Calculated properties

Within hybrid DFT (HSE06), a complex of Si-site B and Si-site B in beta-silicon nitride (charge -1, spin 1/2, about Cs symmetry, nucleus: N with 2 B at 1.71 to 1.73 Å and 1 Si at 1.81 Å, with the most spin) is found to have an isotropic hyperfine parameter A_iso of ¹⁴N of 37.2 MHz, an axial part b of the ¹⁴N hyperfine interaction (A∥ = a_iso + 2b) of 39.9 MHz, an e²Qq/h (¹⁴N) of 3.46 MHz, an electric field gradient asymmetry parameter of 0.05, an atomic spin population (Voronoi partitioning) of 0.822 electrons and a s contribution to the site's PAW-sphere spin magnetisation of 0.024 electrons.